First-principles data

SrEuVO2Br2 (space group I4mm) by r²SCAN+U -> net magnetization 0.59 T
CoIr3 (space group R-3m) by r²SCAN -> net magnetization 0.42 T, spin polarization ratio at the Fermi level -21 %
CsNpSeF2 (space group Cmcm) by r²SCAN+rVV10 -> net magnetization 0.36 T, spin polarization ratio at the Fermi level 100 %
FeV3Sb2(PO4)6 (space group P1) by r²SCAN+U -> net magnetization 0.074 T